Calculations on gaseous Hf(tBu)(OMe)3 (name: (tert-butyl)trimethoxohafnium) with binary-encounter-Bethe (BEB) theory on Hartree-Fock orbitals with an ωB97M-V threshold (remark: not checked against measurements; Hartree-Fock's electronic state may differ from DFT's) yield a total ionization cross section at an incident electron energy of 8 eV of 0.0356 Å², a total ionization cross section at an incident electron energy of 10 eV of 0.497 Å², a total ionization cross section at an incident electron energy of 12 eV of 0.959 Å², a total ionization cross section at an incident electron energy of 15 eV of 3.27 Å², a total ionization cross section at an incident electron energy of 20 eV of 8.84 Å² and a total ionization cross section at an incident electron energy of 30 eV of 17.7 Å².
With GGA-PBEsol, we obtain for tetragonal (P42/nmc) ZrO₂ co-doped with Ga on 6.25% and Sc on 6.25% of the cation sites, with compensating vacancies on 3.12% of the O sites (fully relaxed, single Zr₂₈Ga₂Sc₂O₆₂ SQS) (remark: not checked against measurements) a computed energy band gap (counting any defect levels) of 3.9 eV.
Calculations on Ta(NH)I2 adsorbed on N-terminated ε-TaN(10-11) with rev-vdW-DF2 yield a N–H bond distance in the adsorbate of 1.03 Å.
With transition-state theory on rev-vdW-DF2//r²SCAN+rVV10, we obtain for aniline adsorbed on OCH₃-functionalized α-cristobalite SiO₂(101) (4.9 groups nm⁻²) (1.63 nm² supercell, gas pressure 10 Pa) (remark: not checked against measurements) a log10 of the equilibrium site occupancy (fraction of sites) by the intact molecule at 250 °C, neglecting reactions of -8.1.
With ωB97M-V//ωB97X-D3(BJ), we obtain for the dissociation of W(CO)₄(NH₃)⁺ into W(CO)₄ and NH₃⁺ in the gas phase (remark: not checked against measurements; far from the other functionals) a dissociation energy (T = 0 K) of 4.57 eV.
Calculations on an O atom (bonded to 2 In, 1 Ga and 1 Zn at 1.82 to 2.50 Å) in amorphous InGaZnO_x (In/Ga/Zn molar ratio 3/1/2) (pristine, quenched model 7) with r²SCAN (remark: such values missed their lab check; a learned potential made the glass) yield a ¹⁷O C_Q of -3.08 MHz and a quadrupolar asymmetry parameter ηQ of 0.61.
Calculations on clean AlN(101̄0) with adsorbed SiH₂Cl₂ (molecular adsorption, coverage 1.08 nm⁻²) with r²SCAN+rVV10 (remark: at best metastable, as a reacted form is lower in r2SCAN+rVV10) yield a net charge of the adsorbed species by Bader partitioning of -0.07 e and a vacuum energy level shift on adsorption of -1.01 eV.
With HSE06 + Boltzmann transport with a constant mean free path, we obtain for SrNi₄Sn₂ (I4/mcm) (geometry optimized at the r²SCAN level) (remark: not checked against measurements) a transverse orbital magnetoresistance ratio averaged over three axes for field times mean free path of 100 T nm of 3.6 %, a transverse orbital magnetoresistance ratio averaged over three axes for field times mean free path of 1000 T nm of 58 %, a longitudinal orbital MR (three-axis average, field × mean free path = 100 T nm) of 1.7 % and a longitudinal orbital MR (three-axis average, field × mean free path = 1000 T nm) of 27 %.
With r²SCAN, we obtain for the SH-decorated oxygen vacancy close to the a-SiO₂/a-InGaZnO₄ interface in model 2 (0.5 angstroms inside the InGaZnO₄ (amorphous) from interface 1) (remark: one site in one model; includes a wider rearrangement of the stack; a lower structure may be missing; the passivant doesn't stay bonded at the defect; not checked against measurements) a passivation reaction energy (negative if exothermic) exchanging atoms with orthorhombic S8 and H2 molecules (Fermi level at mid-gap of amorphous InGaZnO4) of -1.80 eV and a reaction energy for passivating the defect with H₂S and liberating 1/2 H₂, Fermi level at the middle of the amorphous InGaZnO₄ band gap (exothermic negative) of -1.52 eV.
Calculations on HMe-amd adsorbed on Ir(111) (HMe-amd: N,N'-dimethylacetamidine) with optB88-vdW//rev-vdW-DF2 (remark: the same calculation in rev-vdW-DF2 missed its lab check on binding energies) yield an adsorption free energy in the harmonic approximation at 200 °C and 10 Pa of -0.55 eV, an adsorption free energy in the harmonic approximation at 300 °C and 10 Pa of -0.22 eV and an adsorption free energy in the harmonic approximation at 400 °C and 10 Pa of 0.11 eV.
Calculations on CO2 adsorbed on Co/Si-terminated CoSi2(110) with r²SCAN+rVV10//rev-vdW-DF2 (remark: the same calculation in rev-vdW-DF2 missed its lab check on binding energies) yield an adsorption free energy in the harmonic approximation at 200 °C and 10 Pa of 0.24 eV, an adsorption free energy in the harmonic approximation at 300 °C and 10 Pa of 0.49 eV and an adsorption free energy in the harmonic approximation at 400 °C and 10 Pa of 0.75 eV.
Calculations on the aqueous cleavage of the Si-N bond of Si(OH)3-NHSiH3 (a cluster model of silicon nitride) by water (helped by H3PO4) (3 further explicit waters, etchant at 1 mol/L, associative path) with LC-ωPBE-D3(BJ)/SMD//B3LYP-D4 (remark: this method missed its lab check) yield a free energy of the pre-reaction complex with respect to the isolated reactants at 25 °C of 22.0 kJ mol⁻¹, a relative Gibbs energy of TS1 (Si-O formation, 25 °C, separated reactants taken as zero) of 41.6 kJ mol⁻¹, a relative free energy ΔG of the adduct IM1 at 25 °C (separated reactants taken as zero) of 25.9 kJ mol⁻¹, a ΔG(separated reactants → adduct Int2) at 25 °C of 22.8 kJ mol⁻¹, a G_rel of the 3rd TS (Si-N bond-breaking step, T = 25 °C, zero at isolated reactants) of 33.8 kJ mol⁻¹ and a G_rel of the product complex (25 °C, reference: infinitely separated reactants) of -19.2 kJ mol⁻¹.